DFT results

Formula, Space group, System, Theory, Remark, Result
RhAl, Pm-3m, "Bi migration by the vacancy mechanism, on Al's site, paired with a vacancy of Al, rich limits set by the pure elements or spontaneous vacancies, ignoring other compounds", optB86b-vdW on r²SCAN geometries, the same calculation in r2SCAN missed its lab check; an upper bound; diffusion in real samples may be far faster, Rh-rich activation energy for diffusion via equilibrium vacancies 1.27 eV; Al-rich activation energy for diffusion via equilibrium vacancies 3.00 eV
tungsten carbide W2C, "P-31m, no. 162", "vacancy-mediated Re diffusion, W sublattice, paired with V_W, rich limits at the elemental references or the onset of spontaneous vacancy formation, other compounds not considered", PBEsol on r²SCAN geometries, the same calculation in r2SCAN missed its lab check; diffusion in real samples may be far faster, W-rich activation energy for diffusion via equilibrium vacancies 4.42 eV; C-rich activation energy for diffusion via equilibrium vacancies 4.32 eV
RuTi intermetallic, "Pm-3m, no. 221", "vacancy-mediated Fe diffusion, Ti sublattice, paired with V_Ti, rich limits at the elemental references or the onset of spontaneous vacancy formation, other compounds not considered", RPBE on r²SCAN geometries, the same calculation in r2SCAN missed its lab check; an upper bound; diffusion in real samples may be far faster, Ru-rich activation energy for diffusion via equilibrium vacancies 4.48 eV; Ti-rich activation energy for diffusion via equilibrium vacancies 5.96 eV
ScAl intermetallic, "Pm-3m, no. 221", "vacancy-mediated La diffusion, Sc sublattice, paired with V_Sc, rich limits at the elemental references or the onset of spontaneous vacancy formation, other compounds not considered", optB86b-vdW on r²SCAN geometries, "the same calculation in r2SCAN missed its lab check; the whole cell distorts, so it may depend on the cell's size; may not be converged with the cell's size; an upper bound; diffusion in real samples may be far faster", Sc-rich activation energy for diffusion via equilibrium vacancies 2.69 eV; Al-rich activation energy for diffusion via equilibrium vacancies 1.74 eV
titanium silicide TiSi2, "Cmcm, no. 63", "vacancy-mediated Ta diffusion, on the Ti site, paired with a V_Ti, axes a < c < b, rich limits from the pure elements or spontaneous vacancy formation, competing phases ignored", r2SCAN, this method missed its lab check; an upper bound; diffusion in real samples may be far faster, Ti-rich activation energy for diffusion via equilibrium vacancies 8.04 eV; Si-rich activation energy for diffusion via equilibrium vacancies 6.62 eV
molybdenum carbide MoC, "P-6m2, no. 187", "vacancy-mediated Li diffusion, Mo sublattice, paired with V_Mo, rich limits at the elemental references or the onset of spontaneous vacancy formation, other compounds not considered", optB86b-vdW on r²SCAN geometries, the same calculation in r2SCAN missed its lab check; diffusion in real samples may be far faster, Mo-rich activation energy for diffusion via equilibrium vacancies 8.23 eV; C-rich activation energy for diffusion via equilibrium vacancies 7.78 eV
molybdenum phosphide MoP, "P-6m2, no. 187", "vacancy-mediated Mn diffusion, P sublattice, paired with V_P, rich limits at the elemental references or the onset of spontaneous vacancy formation, other compounds not considered", RPBE on r²SCAN geometries, the same calculation in r2SCAN missed its lab check; an upper bound; diffusion in real samples may be far faster, Mo-rich activation energy for diffusion via equilibrium vacancies 3.23 eV; P-rich activation energy for diffusion via equilibrium vacancies 4.49 eV
iridium silicide IrSi, "Pnma, no. 62", "vacancy-mediated Ni diffusion, Si sublattice, paired with V_Si, lattice parameters b < a < c, rich limits at the elemental references or the onset of spontaneous vacancy formation, other compounds not considered", PBEsol on r²SCAN geometries, the same calculation in r2SCAN missed its lab check; an upper bound; diffusion in real samples may be far faster, Ir-rich activation energy for diffusion via equilibrium vacancies 2.54 eV; Si-rich activation energy for diffusion via equilibrium vacancies 3.99 eV
Ni2Al3, P-3m1, "Nb migration by the vacancy mechanism, on Ni's site, paired with a vacancy of Ni, rich limits set by the pure elements or spontaneous vacancies, ignoring other compounds", PBEsol on r²SCAN geometries, the same calculation in r2SCAN missed its lab check; may not be converged with the cell's size; an upper bound; diffusion in real samples may be far faster, Ni-rich activation energy for diffusion via equilibrium vacancies 2.89 eV; Al-rich activation energy for diffusion via equilibrium vacancies 1.34 eV
hafnium nitride HfN, "Fm-3m, no. 225", "vacancy-mediated Ga diffusion, N sublattice, paired with V_N, rich limits at the elemental references or the onset of spontaneous vacancy formation, other compounds not considered", optB86b-vdW on r²SCAN geometries, the same calculation in r2SCAN missed its lab check; diffusion in real samples may be far faster, Hf-rich activation energy for diffusion via equilibrium vacancies 3.23 eV; N-rich activation energy for diffusion via equilibrium vacancies 4.89 eV
Ag, "Fm-3m, no. 225", "vacancy-mediated Cu diffusion, on the Ag sublattice, in a pair with one Ag vacancy", r2SCAN, this method missed its lab check on differences between solutes, "activation energy for diffusion including vacancy formation, thermal equilibrium vacancies 1.44 eV; diffusion activation energy at constant vacancy concentration 0.60 eV"
titanium silicide TiSi, "Pnma, no. 62", "vacancy-mediated Ir diffusion, on the Si site, paired with a V_Si, axes b < c < a, rich limits from the pure elements or spontaneous vacancy formation, competing phases ignored", optB86b-vdW on r²SCAN geometries, the same calculation in r2SCAN missed its lab check; an upper bound; diffusion in real samples may be far faster, Ti-rich activation energy for diffusion via equilibrium vacancies 3.63 eV; Si-rich activation energy for diffusion via equilibrium vacancies 5.17 eV
AuAl2 intermetallic, "Fm-3m, no. 225", "vacancy-mediated Mo diffusion, Al sublattice, paired with V_Al, rich limits at the elemental references or the onset of spontaneous vacancy formation, other compounds not considered", RPBE on r²SCAN geometries, the same calculation in r2SCAN missed its lab check; may not be converged with the cell's size; a moment differs between the k-meshes; diffusion in real samples may be far faster, Au-rich activation energy for diffusion via equilibrium vacancies 1.80 eV; Al-rich activation energy for diffusion via equilibrium vacancies 2.43 eV
hafnium carbide HfC, "Fm-3m, no. 225", "vacancy-mediated Ge diffusion, C sublattice, paired with V_C, rich limits at the elemental references or the onset of spontaneous vacancy formation, other compounds not considered", RPBE on r²SCAN geometries, the same calculation in r2SCAN missed its lab check; diffusion in real samples may be far faster, Hf-rich activation energy for diffusion via equilibrium vacancies 3.12 eV; C-rich activation energy for diffusion via equilibrium vacancies 4.24 eV
Mo3Al intermetallic, "Pm-3n, no. 223", "vacancy-mediated Sc diffusion, Mo sublattice, paired with V_Mo, rich limits at the elemental references or the onset of spontaneous vacancy formation, other compounds not considered", RPBE on r²SCAN geometries, the same calculation in r2SCAN missed its lab check; an upper bound; diffusion in real samples may be far faster, Mo-rich activation energy for diffusion via equilibrium vacancies 6.02 eV; Al-rich activation energy for diffusion via equilibrium vacancies 5.72 eV
tantalum silicide TaSi2, "P6222, no. 180", "vacancy-mediated Y diffusion, Ta sublattice, paired with V_Ta, rich limits at the elemental references or the onset of spontaneous vacancy formation, other compounds not considered", PBEsol on r²SCAN geometries, the same calculation in r2SCAN missed its lab check; an upper bound; diffusion in real samples may be far faster, Ta-rich activation energy for diffusion via equilibrium vacancies 8.84 eV; Si-rich activation energy for diffusion via equilibrium vacancies 7.10 eV
niobium nitride Nb4N3, "I4/mmm, no. 139", "vacancy-mediated Ni diffusion, Nb sublattice, paired with V_Nb, rich limits at the elemental references or the onset of spontaneous vacancy formation, other compounds not considered", optB86b-vdW on r²SCAN geometries, the same calculation in r2SCAN missed its lab check; a lower path may be missing; diffusion in real samples may be far faster, Nb-rich activation energy for diffusion via equilibrium vacancies 4.99 eV; N-rich activation energy for diffusion via equilibrium vacancies 2.98 eV
molybdenum silicide Mo3Si, "Pm-3n, no. 223", "vacancy-mediated Ru diffusion, Mo sublattice, paired with V_Mo, rich limits at the elemental references or the onset of spontaneous vacancy formation, other compounds not considered", optB86b-vdW on r²SCAN geometries, the same calculation in r2SCAN missed its lab check; an upper bound; diffusion in real samples may be far faster, Mo-rich activation energy for diffusion via equilibrium vacancies 4.57 eV; Si-rich activation energy for diffusion via equilibrium vacancies 4.16 eV
RuSi, Pm-3m, "W migration by the vacancy mechanism, on Ru's site, paired with a vacancy of Ru, rich limits set by the pure elements or spontaneous vacancies, ignoring other compounds", optB86b-vdW on r²SCAN geometries, the same calculation in r2SCAN missed its lab check; may not be converged with the cell's size; diffusion in real samples may be far faster, Ru-rich activation energy for diffusion via equilibrium vacancies 4.91 eV; Si-rich activation energy for diffusion via equilibrium vacancies 4.31 eV
Al, "Fm-3m, no. 225", "vacancy-mediated Cu diffusion, on the Al sublattice, in a pair with one Al vacancy", optB86b-vdW on r²SCAN geometries, the same calculation in r2SCAN missed its lab check on differences between solutes, "activation energy for diffusion including vacancy formation, thermal equilibrium vacancies 1.08 eV; diffusion activation energy at constant vacancy concentration 0.56 eV"
molybdenum silicide MoSi2, "I4/mmm, no. 139", "vacancy-mediated Ca diffusion, Si sublattice, paired with V_Si, rich limits at the elemental references or the onset of spontaneous vacancy formation, other compounds not considered", r2SCAN, this method missed its lab check; may not be converged with the cell's size; diffusion in real samples may be far faster, Mo-rich activation energy for diffusion via equilibrium vacancies 1.95 eV; Si-rich activation energy for diffusion via equilibrium vacancies 2.65 eV
titanium aluminum carbide Ti2AlC, "P63/mmc, no. 194", "vacancy-mediated Re diffusion, on the Al sublattice, in a pair with one Al vacancy", PBEsol on r²SCAN geometries, the same calculation in r2SCAN missed its lab check; diffusion in real samples may be far faster, activation energy for diffusion including the vacancy formation energy relative to bulk aluminum 3.61 eV
OsAl intermetallic, "Pm-3m, no. 221", "vacancy-mediated Hf diffusion, Hf on an Os site next to an Os vacancy, the lowest-energy complex having Hf shifted to Al's site, μ limits set by elemental references or spontaneous vacancies, other phases excluded", RPBE on r²SCAN geometries, the same calculation in r2SCAN missed its lab check; an upper bound; diffusion in real samples may be far faster, Os-rich activation energy for diffusion via equilibrium vacancies 3.95 eV; Al-rich activation energy for diffusion via equilibrium vacancies 3.22 eV
NiAl intermetallic, "Pm-3m, no. 221", "vacancy-mediated Zr diffusion, Zr on an Ni site next to an Ni vacancy, the lowest-energy complex having Zr shifted to Al's site, μ limits set by elemental references or spontaneous vacancies, other phases excluded", PBEsol on r²SCAN geometries, the same calculation in r2SCAN missed its lab check; an upper bound; diffusion in real samples may be far faster, Ni-rich activation energy for diffusion via equilibrium vacancies 3.40 eV; Al-rich activation energy for diffusion via equilibrium vacancies 2.28 eV
NbSi2, P6222, "Ir migration by the vacancy mechanism, on Si's site, paired with a vacancy of Si, rich limits set by the pure elements or spontaneous vacancies, ignoring other compounds", PBEsol on r²SCAN geometries, the same calculation in r2SCAN missed its lab check; diffusion in real samples may be far faster, Nb-rich activation energy for diffusion via equilibrium vacancies 2.22 eV; Si-rich activation energy for diffusion via equilibrium vacancies 3.21 eV